Computed values

Compound & Space group & Case & Theory & Remark & Result \\
\hline
gallium nitride & - & In–Mg complex ($\mathrm{In_{Ga}}$–$\mathrm{Mg_{Ga}}$), charge -1, Cs symmetry, local vibrational mode: the highest of 3, in a phonon gap & RPBE at r²SCAN's lattice & its lab check passed, but had no case like this & harmonic wavenumber 368 cm-1 \\
transition-state structure for F diffusing into the Mo(111) slab & - & the least strongly bound of 5.8 F/nm² adsorbed atoms (3 per cell), the others staying on the surface, on the path between its preferred site in the top 2.15 Å and its preferred site 2.15 to 4.3 Å below the surface & rev-vdW-DF2 & - & largest displacement of a host atom (in the cell, from all its F atoms together) 0.50 Å; strain energy of the host lattice (in the cell, from all its F atoms together) 2.42 eV \\
adsorbate-free ZrN(100) & - & removal of one surface atom as Zr(g), A = 0.84 nm² per surface cell & RPBE//r²SCAN+rVV10 & not checked against measurements; an upper bound & removal energy (at the easiest site found, with any ligands taken from the surface) 8.31 eV \\
the aqueous oxidation of the Si-Si bond of Si(SiH3)(OH)2-SiH3 (a cluster model of silicon) by HO2⁻ & - & 6 further explicit waters, etchant at 1 mol/L, multistep oxidation & PBE0-D3(BJ)/SMD//B3LYP-D4 & this method missed its lab check & Gibbs energy of the reactant complex relative to the separated reactants (25 °C) -21.0 kJ/mol; Gibbs energy of the first transition state relative to the separated reactants (Si-O forms, 25 °C) 22.5 kJ/mol; Gibbs energy of the intermediate relative to the separated reactants (adduct, 25 °C) 4.8 kJ/mol; Gibbs energy of the second transition state relative to the separated reactants (Si-O forms, Si-Si breaks, O-O breaks and H transfer, 25 °C) 15.5 kJ/mol; Gibbs energy of the product complex relative to the separated reactants (25 °C) -535.5 kJ/mol \\
quartz-type germanium dioxide & - & Al–N complex ($\mathrm{Al_{Ge}}$–$\mathrm{N_{O}}$), C1-symmetric defect with net charge +1 & RPBE at r²SCAN's lattice & - & bond length N-O (at the defect) 1.342 Å \\
alpha-Al2O3 & R-3c & C on O's site next to Zr on Al's site, charge +1 & DFT-r2SCAN & - & Bader charge of O (one atom 3.2 Å from the defect's centre) -1.67 e; Bader charge of O (one atom 3.5 Å from the defect's centre) -1.68 e; Bader charge of O (mean over 2 atoms 3.7 Å from the defect's centre) -1.67 e; Bader charge of O (one atom 4.3 Å from the defect's centre) -1.67 e; Bader charge of O (one atom 4.6 Å from the defect's centre) -1.67 e; Bader charge of O (one atom 5.4 Å from the defect's centre) -1.67 e \\
aqueous cleavage of the Hf-N bond of Hf(NH2)3-NHHf(NH2)3 (a cluster model of a nitrogen-rich nitride of Hf) by OH⁻ & - & 3 extra explicit H2O, [etchant] = 1 M, hydrolysis pathway & r²SCAN-D4/SMD//B3LYP-D4 & this method missed its lab check; includes the metal's uptake of water; the metal may hold too few waters; forms with a further bridge, which can be much lower, were left out & Gibbs energy of the reactant complex relative to the separated reactants (25 °C) -333.4 kJ/mol; Gibbs energy of the transition state relative to the separated reactants (Hf-N breaks, 25 °C) -287.4 kJ/mol \\
ferroelectric lithium tantalate & - & vanadium on the Li site & DD-RSH-CAM & this charge state isn't settled & distance from the V atom to its nearest neighbour, O (charge +1) 2.12 Å; displacement of the V atom from the lattice site (charge +1) 0.20 Å; distance from the V atom to its nearest neighbour, O (charge 0) 2.12 Å; displacement of the V atom from the lattice site (charge 0) 0.29 Å \\